DFT results

r2SCAN+rVV10 predicts that the Al3Pt2(11-20) surface (P-3m1) has a surface formation energy of 1.81 J/m^2. r2SCAN predicts that InAgK (P2_1/m) has a volume per atom of 32.4 Å3/atom. r2SCAN+rVV10 predicts that LiGe3AsTe5 (R3m) has a calculated density of 5.93 g cm⁻³, a signed distance to the hull of all other phases (positive above) of 43 meV/atom and an E_coh per atom of 3.12 eV atom⁻¹. r2SCANh predicts that Ca16Ge15O48N (P-1) has a volume per atom of 10.2 Å3/atom. r2SCAN, against HSE06's band edges predicts that interstitial S in In4Sn3O12 (P-1) has a min(ET − EV, EC − ET) for the deepest defect level of 1.21 eV. HSE06 predicts that soluble anhydrite (CaSO4) (P6_222) has a computed minimum vertical gap between the valence and conduction bands of 7.62 eV. HSE06 predicts that Ag4Ta7PF48 (P1) has a computed band gap Eg of 3.08 eV. r2SCAN predicts that GdLa2O3 (P-3m1) has a volume per atom of 16.2 Å3/atom. r2SCAN predicts that Ruddlesden-Popper Al2La2SrO7 (I4/mmm) has a computed minimum vertical gap between the valence and conduction bands of 3.60 eV. r2SCAN+rVV10 predicts that ZrHf (P-6m2) has a net magnetization of 0.00 μB/atom. r2SCAN, with HSE06's ε∞ gives CoAc3O6 (Cmc2_1) a highest optical phonon frequency for q → 0 including the nonanalytic term of 645 1/cm. r2SCAN+rVV10 predicts that the Al3InSb4(100) surface (P-43m) has a surface formation energy of 0.93 J/m^2.